Crystal & System & Theory & Remark & Log10 of the uptake rate on Ru(0001) over that on Si3N4 (150 °C) & Log10 of the uptake rate on Ru(0001) over that on Si3N4 (250 °C) & Log10 of the uptake rate on Ru(0001) over that on Si3N4 (350 °C) \\
\hline
bare Ru(0001) versus amorphous Si$_3$N$_4$ with 4.3 NH$_2$ and 4.3 NH per nm² & initial uptake of bis(ethylcyclopentadienyl)ruthenium after the inhibitor acetic acid (100 Pa; a full layer wherever it stays), precursor at 10 Pa & transition-state theory on optB88-vdW//r2SCAN+rVV10 (no better than guessing on published processes) & r2SCAN+rVV10 missed its lab check on sticking probabilities; first steps on ideal surfaces, not a film's selectivity; one patch of a glass that a learned potential made; the slab has a lower form; this approach missed its lab check on selectivity; uptake on Ru(0001) is rough; uptake on Si3N4 may be too low & -15.2 & -12.3 & -10.4 \\